Simulation summary

crystal  case  functional  remark  shortest bond from adsorbate N to surface Al [Å]  shortest hydrogen bond (N-H···O, from the adsorbate's H to the acceptor) [Å]  largest change in C-N bond length on adsorption [Å]  largest change in N-H bond length on adsorption [Å]  largest change in C-C bond length on adsorption [Å]
aniline adsorbed on chlorinated α-Al2O3(0001), with 5.1 terminal Cl and 5.1 bridging OH per nm²  molecularly adsorbed at 0.73 per nm²  r²SCAN+rVV10  distant slab atoms move, so it may depend on the cell's size; at best metastable, as a reacted form is lower in r2SCAN+rVV10  2.04  2.29  0.073  0.016  -0.015